Calculated properties

1. gaseous IrFCl, name: chlorofluoroiridium: ωB97M-V without VV10//ωB97X-D3(BJ) dipole moment 0.93 D
2. gaseous [BH2(OiPr)]2: PBE0-D3(BJ) dipole moment 1.41 D, HOMO energy -7.48 eV, calculated HOMO-LUMO gap 7.34 eV, zero-point energy 645.5 kJ/mol, standard entropy at 298 K 438 J/(mol K), harmonic wavenumber of the strongest infrared band 2572 cm-1
3. free pair of neutral nickel and zinc atoms, lowest electronic state found, positive if the Zn end is positive: scalar-relativistic r²SCAN dipole moment (1.2 Å apart) -0.48 D, dipole moment (1.3 Å apart) -0.88 D, dipole moment (1.4 Å apart) -1.08 D, dipole moment (1.5 Å apart) -0.93 D, dipole moment (1.6 Å apart) -0.82 D, dipole moment (1.8 Å apart) 0.13 D
4. gaseous ZrCl3(OEt): PBE0-D3(BJ) dipole moment 3.71 D, HOMO energy -9.05 eV, calculated HOMO-LUMO gap 7.25 eV, zero-point energy 194.1 kJ/mol, standard entropy at 298 K 446 J/(mol K), harmonic wavenumber of the strongest infrared band 1186 cm-1
5. gaseous Co(OAc)2, name: bis(acetato)cobalt: ωB97M-V without VV10//ωB97X-D3(BJ) dipole moment 0.11 D
6. gaseous Rh(Me-amd)(cod), Me-amd: N,N'-dimethylacetamidinato, cod: 1,5-cyclooctadiene: PBE0-D3(BJ) dipole moment 1.77 D, HOMO energy -5.46 eV, calculated HOMO-LUMO gap 5.01 eV, zero-point energy 825.0 kJ/mol, standard entropy at 298 K 537 J/(mol K), harmonic wavenumber of the strongest infrared band 1575 cm-1
7. gaseous Ge2H6: PBE0-D3(BJ) dipole moment 0.00 D, HOMO energy -8.16 eV, calculated HOMO-LUMO gap 7.85 eV, zero-point energy 121.1 kJ/mol, standard entropy at 298 K 299 J/(mol K), harmonic wavenumber of the strongest infrared band 2154 cm-1
8. free pair of neutral zirconium and rhodium atoms, lowest electronic state found, positive if the Rh end is positive: scalar-relativistic r²SCAN dipole moment (0.3 Å apart) 0.59 D, dipole moment (0.35 Å apart) 3.15 D, dipole moment (0.4 Å apart) 0.78 D, dipole moment (0.45 Å apart) 0.42 D, dipole moment (0.5 Å apart) -2.58 D, dipole moment (0.6 Å apart) -3.98 D
9. gaseous MoO(SiH2F)F3: ωB97X-D3(BJ) dipole moment 0.94 D
10. gaseous [Ge(OH)2]2: PBE0-D3(BJ) dipole moment 2.38 D, HOMO energy -6.89 eV, calculated HOMO-LUMO gap 5.77 eV, zero-point energy 148.6 kJ/mol, standard entropy at 298 K 393 J/(mol K), harmonic wavenumber of the strongest infrared band 410 cm-1
11. gaseous GaH2Ph: PBE0-D3(BJ) dipole moment 1.04 D, HOMO energy -7.42 eV, calculated HOMO-LUMO gap 5.70 eV, zero-point energy 273.0 kJ/mol, standard entropy at 298 K 346 J/(mol K), harmonic wavenumber of the strongest infrared band 1975 cm-1
12. gaseous Ni(CO)2, name: dicarbonylnickel: ωB97M-V without VV10//ωB97X-D3(BJ) dipole moment 1.11 D
13. gaseous TaF3: PBE0-D3(BJ) dipole moment 0.00 D, HOMO energy -5.94 eV, calculated HOMO-LUMO gap 3.76 eV, zero-point energy 16.0 kJ/mol, standard entropy at 298 K 306 J/(mol K)
14. gaseous [GaH2(OH)]2: PBE0-D3(BJ) dipole moment 0.00 D, HOMO energy -8.03 eV, calculated HOMO-LUMO gap 7.24 eV, zero-point energy 152.7 kJ/mol, standard entropy at 298 K 343 J/(mol K), harmonic wavenumber of the strongest infrared band 2009 cm-1
15. free pair of neutral cobalt and bromine atoms, lowest electronic state found, positive if the Br end is positive: scalar-relativistic r²SCAN dipole moment (1.2 Å apart) -0.90 D, dipole moment (1.3 Å apart) -1.27 D, dipole moment (1.4 Å apart) -1.55 D, dipole moment (1.5 Å apart) -1.82 D, dipole moment (1.6 Å apart) -2.39 D, dipole moment (1.8 Å apart) -2.98 D
16. gaseous Ti(OEt)4, name: tetraethoxotitanium: ωB97M-V without VV10//ωB97X-D3(BJ) dipole moment 0.60 D
17. an isolated pair of neutral Mg and Kr atoms, lowest electronic state found, positive if the Kr end is positive: scalar-relativistic r²SCAN dipole moment (0.5 Å apart) 3.02 D, dipole moment (0.6 Å apart) 1.16 D, dipole moment (0.7 Å apart) 2.22 D, dipole moment (0.8 Å apart) 3.43 D, dipole moment (0.9 Å apart) 3.59 D, dipole moment (1 Å apart) 3.65 D
18. gaseous SbCl2(OiPr): PBE0-D3(BJ) dipole moment 1.64 D, HOMO energy -8.40 eV, calculated HOMO-LUMO gap 6.85 eV, zero-point energy 263.8 kJ/mol, standard entropy at 298 K 423 J/(mol K), harmonic wavenumber of the strongest infrared band 987 cm-1
19. free pair of neutral nitrogen and indium atoms, lowest electronic state found, positive if the In end is positive: scalar-relativistic r²SCAN dipole moment (1 Å apart) 0.35 D, dipole moment (1.1 Å apart) 1.15 D, dipole moment (1.2 Å apart) 1.92 D, dipole moment (1.3 Å apart) 2.62 D, dipole moment (1.4 Å apart) 3.22 D, dipole moment (1.5 Å apart) 3.72 D
20. free pair of neutral selenium and lead atoms, lowest electronic state found, positive if the Pb end is positive: scalar-relativistic r²SCAN dipole moment (1.4 Å apart) -0.70 D, dipole moment (1.5 Å apart) -0.50 D, dipole moment (1.6 Å apart) -0.21 D, dipole moment (1.8 Å apart) 0.60 D, dipole moment (2 Å apart) 1.61 D, dipole moment (2.2 Å apart) 2.65 D
21. free pair of neutral arsenic and palladium atoms, lowest electronic state found, positive if the Pd end is positive: scalar-relativistic r²SCAN dipole moment (0.3 Å apart) -1.98 D, dipole moment (0.35 Å apart) -1.14 D, dipole moment (0.4 Å apart) -0.85 D, dipole moment (0.45 Å apart) -0.30 D, dipole moment (0.5 Å apart) -1.58 D, dipole moment (0.6 Å apart) -1.82 D
22. free pair of neutral carbon and silicon atoms, lowest electronic state found, positive if the Si end is positive: scalar-relativistic r²SCAN dipole moment (0.3 Å apart) -1.21 D, dipole moment (0.35 Å apart) -0.93 D, dipole moment (0.4 Å apart) -0.78 D, dipole moment (0.45 Å apart) -0.67 D, dipole moment (0.5 Å apart) -0.53 D, dipole moment (0.6 Å apart) -0.14 D
23. gaseous Nb(SiH3)Cl4: ωB97X-D3(BJ) dipole moment 0.50 D
24. free pair of neutral strontium and lutetium atoms, lowest electronic state found, positive if the Lu end is positive: scalar-relativistic r²SCAN dipole moment (0.35 Å apart) -2.02 D, dipole moment (0.4 Å apart) 0.00 D, dipole moment (0.45 Å apart) 1.39 D, dipole moment (0.5 Å apart) 0.15 D, dipole moment (0.6 Å apart) -1.29 D, dipole moment (0.7 Å apart) -1.52 D